Calculated properties

| crystal | symmetry | case | functional | remark | result |
|---|---|---|---|---|---|
| La3RuSn | P21/m | (010) slab, thickness t = 3.6 Å | HSE06 | doubtful: it includes the strain energy of another functional's geometry | surface energy 0.91 J/m2 |
| KNaZn3O4 | Cm | neutral Na-on-Zn antisite (site 2 of 3), 27-atom cell | LAK | - | net spin moment of the cell 0.975 μB; largest spin moment on one atom 0.266 μB |
| HgTlF6 | P-1 | 2D sheet, number of layers: 1 | SOGGA | doubtful: the average over energy may be far from the value at the Fermi level itself, and can even change the other way | density of states within about 0.2 eV of the Fermi level 0.560 states/eV per atom |
| Mg2Rh3Ge2 | R-3m | (10-11) slab, thickness t = 7.2 Å | r2SCAN+SOC | doubtful: it includes the strain energy of another functional's geometry | surface energy 1.64 J/m2 |
| HfNb6AlC4 | P-6m2 | - | HSE06 | - | density of states within about 0.4 eV of the Fermi level 0.347 states/eV per atom |
| Sc2Zr2Fe2SiGe3 | Cm | - | MACE-MPA-0 (machine-learned potential) | - | formation energy -0.73 eV/atom |
| V10Ge7 | P-31m | - | r2SCAN+SOC | - | density of states within about 0.4 eV of the Fermi level 0.724 states/eV per atom |
| Nb4GaTe6Se2 | Imm2 | neutral vacant niobium site (VNb) (next to 3 Nb, 1 Se and 5 Te), vs. pure elements, 26 atoms/cell | HSE06 | doubtful: it includes the strain energy of another functional's geometry | formation energy 3.08 eV |